Computed values

* orthorhombic AlO3Y (space group No. 74), (001) in-plane biaxial strain of -1%: PBEsol mh* (harmonic average over directions) 0.968 mₑ, total energy per atom referenced to zero strain 2.549 meV/atom, mean in-plane normal stress in the tension-positive convention -3.949 GPa
* orthorhombic O4SiTi (space group No. 65), (001) in-plane biaxial strain of -1%: r2SCAN mh* (harmonic average over directions) 1.625 mₑ, total energy per atom referenced to zero strain 2.772 meV/atom, mean in-plane normal stress in the tension-positive convention -4.980 GPa
* cubic HfO6SnSr2 (space group No. 225): r2SCAN (remark: doubtful) mh* (harmonic average over directions) 1.193 mₑ
* spinel Al2S4Zn, +1.6% axial strain along [110] at fixed cross-section: PBE+rVV10L mh* (harmonic average over directions) 0.620 mₑ
* monoclinic Mg3O4Sn (space group No. 8), lattice parameters set to Mg3ZnO4 values: PBEsol (remark: doubtful) mh* (harmonic average over directions) 3.977 mₑ
* tetragonal La2O4Zn (space group No. 139), [110]–[001] shear strain: +1.12%: PBE mh* (harmonic average over directions) 0.678 mₑ
* CdInAlO4 (space group R3m), +1.6% biaxial strain in the (11-20) plane: PBEsol (remark: doubtful) mh* (harmonic average over directions) 2.405 mₑ
* SnSiO4 (space group Cmmm), +1% biaxial strain in the (010) plane: PBE mh* (harmonic average over directions) 1.416 mₑ